Computed values

Q: What does LAK give for RbKBaSrCl6 (space group R3, rhombohedral) (remark: doubtful: it includes the strain energy of another functional's geometry)?
A: The formation enthalpy is -2.65 eV atom⁻¹.

Task: estimate the TM result for Ta2Zr2VN5 (space group P-6m2) (remark: doubtful: it includes the strain energy of another functional's geometry).
Answer: formation enthalpy -1.27 eV atom⁻¹

Task: estimate the BEEF-vdW result for ScTaAl4 (space group F-43m, cubic).
Answer: formation enthalpy -0.36 eV atom⁻¹

Task: estimate the SG4 result for Cr3Si-type Nb3Rh.
Answer: formation enthalpy -0.29 eV atom⁻¹

Task: estimate the GAM result for Zr2ScPt3Pd3In3 (space group Imm2, orthorhombic).
Answer: formation enthalpy -0.75 eV atom⁻¹

Task: estimate the SevenNet-l3i5+D3(BJ) (machine-learned potential) result for LaFClI (space group R3m).
Answer: formation enthalpy -2.91 eV atom⁻¹

Q: What does LDA give for YCoGa5 (space group P4/mmm)?
A: The formation enthalpy is -0.55 eV atom⁻¹.

Q: What does rev-vdW-DF2 give for HfTaNbC3 (space group P3m1, trigonal) (remark: doubtful: it includes the strain energy of another functional's geometry)?
A: The formation enthalpy is -0.80 eV atom⁻¹.

Q: What does optB86b-vdW give for Ti3NbC2N2 (space group P4mm, tetragonal)?
A: The formation enthalpy is -1.35 eV atom⁻¹.

Task: estimate the PBEsol result for Y2RuSi2 (space group P4/mbm, tetragonal).
Answer: formation enthalpy -0.82 eV atom⁻¹

Task: estimate the LAK result for V2CP MAX phase.
Answer: formation enthalpy -0.72 eV atom⁻¹

Q: What does optB88-vdW give for AuGaTeSe (space group I2_12_12_1, orthorhombic)?
A: The formation enthalpy is -0.25 eV atom⁻¹.